Calculated properties

Si_1 on Cu(110) by r2SCAN+rVV10 → nearest-neighbor Cu distance at the lowest-energy site 2.34 angstrom, height above the topmost atom of the clean surface at the most stable adsorption site 1.04 angstrom, Bader charge in the most favourable adsorption site 0.11 e, adatom local spin magnetic moment, magnitude, by Hirshfeld analysis at the energetically most favorable site 0.00 μB
(2×2)-O/Ru(0001), 0.25 ML in hcp hollow sites, band of the bend of CH bonded to two C and Pt (the 7th highest in wavenumber of 7 such; 2 modes per cell) at the reacting site after the step Pt(MeCp)Me3 → Pt(MeCp)Me2* + Me*, 1.0 nm² cell by r2SCAN+rVV10 (remark: such values missed their lab check in r2SCAN+rVV10; the product may have lower forms) → harmonic wave number of the lowest-energy mode in the band 794 cm-1, highest harmonic frequency in the band 802 cm-1
amorphous In-Zn mixed oxide with a molar In-to-Zn ratio of 2:1, In atom (with a share of the trapped electrons; neighbours O at 2.13, 2.27, 2.28, 2.34 and 2.43 Å; nearest metal In at 2.88 Å; 1.66 Å from the defect) at an O vacancy (charge 0; the missing O was bonded to 3 In; nearest metals In at 1.3 Å, In at 1.7 Å, In at 3.4 Å, Zn at 3.5 Å and In at 3.5 Å) by LAK on r2SCAN geometries (remark: such values missed their lab check, which had only other elements; a learned potential made the glass; the structure isn't a minimum in HSE06; it may ionize in a larger cell; includes a lasting rearrangement of the glass) → ¹¹⁵In nuclear quadrupole coupling constant (C_Q) -107 MHz, asymmetry parameter of the nuclear quadrupole interaction 0.61
CH2CH2I adsorbed on CH2CHCH2-precovered Ir(111) with 2.9 CH2CHCH2 per nm², 1.03 nm² cell by rev-vdW-DF2 (remark: the layer rearranges into a higher form than its reference, and a lower one may exist) → d(C_ads–Ir_surf), shortest 2.14 angstrom, d(I_ads–Ir_surf), shortest 2.73 angstrom, C–H bond length in the adsorbate 1.10 angstrom, adsorbate C–C bond length 1.49 angstrom, C–I bond length in the adsorbate 2.27 angstrom
the aqueous cleavage of the In-O bond of InF2(H2O)-OIn(OH)2(H2O) (a cluster model of In2O3) by H2O2 (keeping its O-O bond), 3 further explicit waters, etchant at 1 mol/L, a path on which the metal first binds the new group by LC-ωPBE-D3(BJ)/SMD//B3LYP-D4 (remark: this method missed its lab check; the change with temperature is unreliable; a structure keeps a stray imaginary mode; the metal has fewer neighbors than in many solids, so may react far more easily than its film; the metal may hold too few waters; ωB97M-V's barriers on metals are below measured ones; forms with a further bridge, which can be much lower, were left out) → log10(k_Eyring/s⁻¹) per bond at 80 °C with 1 mol/L etchant 6.4
BN [F-43m], Mg on B's site next to Mg on B's site, charge -1, spin 1/2, about C2v symmetry, nucleus: Mg with 4 N at 1.82 to 1.86 Å, part of the defect, 1.86 Å from the atom with the most spin, mean of 2 alike by DFT-HSE06 (remark: the isotropic part lacks core polarization) → smallest-magnitude principal value of the ²⁵Mg hyperfine tensor 1.68 MHz, ²⁵Mg principal hyperfine coupling constant of intermediate magnitude 7.93 MHz, ²⁵Mg principal hyperfine coupling constant of largest magnitude 8.06 MHz
4H-SiC [P63mc], C on Si's site next to Cl on C's site, on the hexagonal site of C and the quasi-cubic site of Si, net spin 1 μB at charge 0 and 0 μB at charge -1 by DFT-r2SCAN (remark: the same atoms are lower as another defect; depends on the cell's size; such values missed their lab check) → E_rel (q = 0, from the q = -1 geometry) 0.53 eV, Huang–Rhys factor in charge state 0, starting from the geometry of charge state -1 8.6, effective mode energy in charge state 0, one-dimensional 0/-1 configuration coordinate 56 meV, E_rel (q = -1, from the q = 0 geometry) 0.40 eV, Huang–Rhys factor in charge state -1, starting from the geometry of charge state 0 6.2, effective mode energy in charge state -1, one-dimensional 0/-1 configuration coordinate 57 meV
m-hafnium oxide, complex formed by Ti at the Hf position and the N interstitial (Ti_Hf–N_i), charge +2, spin 1/2, about C1 symmetry, nucleus: Ti with 7 O at 1.88 to 2.22 Å and 1 N at 2.59 Å, part of the defect, 2.59 Å from the atom with the most spin by DD-PBE0 on HSE06 geometries (remark: not checked against measurements) → nuclear quadrupole coupling constant CQ of ⁴⁷Ti -34.9 MHz
SiMe3(NMe2) adsorbed on bare α-Al2O3(1-102), coverage 0.82 per nm², intact by r2SCAN+rVV10 → adsorbate net charge from Bader analysis -0.02 e, change in vacuum level on adsorption -0.86 eV
Hf(CH3O)(MeCp)2 adsorbed on Hf/N-terminated HfN(100) by rev-vdW-DF2 → q_ads (Bader) -0.48 e, ΔΦ upon adsorption (1 adsorbate per 1.54 nm²) -0.42 eV, maximum harmonic vibrational wavenumber of the adsorbate 3172 cm-1
OH-terminated α-cristobalite SiO2(101) with 4.9 single Si-OH groups per nm², band of the O-H stretch of weakly hydrogen-bonded OH bonded to Si (the lower in wavenumber of 2 such; 3 modes per cell) at the reacting site before the step O-H* + Si(nPr)(OMe)3 → O-Si(OMe)3* + C3H8, 1.6 nm² cell by DFT-PBEsol (remark: such values missed their lab check in r2SCAN+rVV10) → intensity-weighted average harmonic wavenumber 3491 cm-1
magnesium oxide, complex formed by B at the Mg position and Ti at the Mg position (B_Mg–Ti_Mg), charge -1, spin 1, about Cs symmetry, nucleus: Ti with 6 O at 2.08 to 2.28 Å and 1 B at 2.17 Å, part of the defect and with the most spin by DD-PBE0 on HSE06 geometries (remark: transition-metal guests' couplings missed their lab check; much of the isotropic part may be the PAW potential's error; the orbital term is left out, and may be large) → isotropic hyperfine parameter a for ⁴⁷Ti 32.3 MHz
In-Ga-Zn oxide (amorphous, 1:3:6 metal atomic ratio), Zn atom (neighbours O at 1.83, 1.88 and 1.89 Å; nearest metal Zn at 2.99 Å; 2.62 Å from the defect) at an O vacancy (charge +2; the missing O was bonded to 4 Zn; nearest metals Zn at 2.1 Å, Zn at 2.6 Å, Zn at 2.8 Å, Zn at 2.9 Å and Ga at 3.5 Å) by r2SCAN ΔSCF (remark: not checked against measurements; a learned potential made the glass; without the cell's charged background, about 0.2 eV higher per unit of positive charge) → Zn 2p core-level binding energy shift relative to the Zn average in the defect-free film 0.74 eV
cubic SrTiO3 [Pm-3m], Au on Ti's site by DFT-HSE06 (remark: a further charge may be stable) → most positive thermodynamically stable charge state 1 e, minimum stable charge state -3 e
Ni(111) (clean surface), ordered monolayer of the phosphonic acid C12H11O3P (R-PO(OH)2 → RPO3H* + ½ H2, R = biphenyl-4-yl), 4.81 molecules per nm², 2 per cell by BEEF-vdW on rev-vdW-DF2 geometries (remark: this kind of calculation missed its lab check; such changes were mostly too negative) → work function difference (coated minus uncoated) -1.42 eV
the aqueous cleavage of the Si-N bond of SiF2-NH in the ring SiF2NH(SiH2NH)3 (a cluster model of silicon nitride) by F⁻, 3 further explicit waters, etchant at 1 mol/L, associative path by PBE0-D3(BJ)/SMD//B3LYP-D4 (remark: this method missed its lab check; the change with temperature is unreliable; ωB97M-V's Si-N barriers are far below those from measured etch rates) → log10(k_Eyring/s⁻¹) per bond at 80 °C with 1 mol/L etchant 1.6
the gas-phase ligand exchange WH2Br3 + SiH4 → WH3Br2 + SiH3Br by CCSD(T)//ωB97X-D3(BJ) (remark: not checked against measurements; strong spin-orbit coupling is left out) → H(products) − H(reactants) at 298 K 36.1 kJ mol⁻¹
In-Ga-Zn oxide (amorphous, 10:1:1 metal atomic ratio), In atom (with a share of the trapped electrons; neighbours O at 2.15, 2.20, 2.28 and 2.33 Å; nearest metal Ga at 2.78 Å; 1.67 Å from the defect) at an O vacancy (charge 0; the missing O was bonded to 2 In and 1 Ga; nearest metals In at 1.7 Å, Ga at 1.8 Å, In at 2.6 Å, Zn at 3.7 Å and Ga at 3.8 Å) by r2SCAN ΔSCF (remark: not checked against measurements; a learned potential made the glass) → In 3d core-level binding energy shift relative to the In average in the defect-free film 0.29 eV
reaction Ni(tmeda)(C2H5)Cl* → Ni(tmeda)(C2H4)Cl* + H* on Al-terminated NiAl(100), tmeda: tetramethylethylenediamine by harmonic transition-state theory on rev-vdW-DF2 (remark: this method missed its lab check on barriers; a bond is so stretched that an adsorbate may be little more than its pieces; a pose with a barely broken bond is lower; the path may rise further; only an estimate, as no saddle converged) → lg(k_fwd/s⁻¹) at 200 °C 11.9, lg(k_fwd/s⁻¹) at 300 °C 12.2, lg(k_fwd/s⁻¹) at 400 °C 12.4
clean C54-TiSi2(001), C atom (in C3H9Si; bonded to 3 H and Si, and to Ti of the surface) of reacted SiMe3(OMe) (split into C3H9Si (on Si and Ti) and CH3O (on Ti)), coverage 0.64 per nm² by r2SCAN+rVV10 (remark: the thin slab distorts; the surface is metastable, as it has a lower form; other products may be lower) → minimum C–H bond length 1.09 angstrom, distance from C to its farthest bonded H neighbor 1.11 angstrom, bond distance R(C–Si) 1.93 angstrom, d(C–Ti_surf) 2.59 angstrom, vertical position with respect to the top non-H surface atom prior to adsorption 2.6 angstrom
bare Pt(111), ordered monolayer of the carboxylic acid C7H6O2 (R-COOH → RCOO* + ½ H2, R = phenyl), 5 molecules per nm², 2 per cell by BEEF-vdW on rev-vdW-DF2 geometries (remark: not checked against measurements) → energy of reaction per attached molecule starting from the unfunctionalised substrate and the gas (negative if downhill) -0.14 eV, work function Φ of the uncoated substrate 5.92 eV
La_i in amorphous Ir45Ta55, relaxed from the largest voids, mean over sites by RPBE on r2SCAN geometries (remark: the same calculation in r2SCAN missed its lab check; a learned potential made the glass; other atoms move most in some hops; some hops end in hardly any well; single hops understate the barrier to diffusion) → activation energy of the lowest-barrier elementary jump 2.15 eV
Ta(110) surface, no adsorbates or surface termination groups, reaction C5H5* + H* → CpH (ligand's removal by adsorbed hydrogen; following CpH → C5H5* + H*), 1.23 nm² cell by transition-state theory on rev-vdW-DF2//r2SCAN+rVV10 (remark: not checked against measurements; the products lie above the transition state) → common logarithm of the reaction rate constant over the barrier (s⁻¹) at T = 100 °C -1.2, common logarithm of the reaction rate constant over the barrier (s⁻¹) at T = 200 °C 1.9, common logarithm of the reaction rate constant over the barrier (s⁻¹) at T = 300 °C 3.9, common logarithm of the reaction rate constant over the barrier (s⁻¹) at T = 400 °C 5.3
solution-phase oxidation of the Ge-Ge linkage of GeH2(GeH3)-GeH3 (a molecular cluster representing germanium) by H2O2 together with F⁻ in water, 3 further explicit waters, etchant at 1 mol/L, its parts already together, one-step oxidation by LC-ωPBE-D3(BJ)/SMD//B3LYP-D4 (remark: this method missed its lab check; ωB97M-V's barriers for Ge and SiGe are far above those from measured etch rates) → per-bond log10 TST rate (rate in s⁻¹) for 1 M preassociated etchant at T = 25 °C -20.8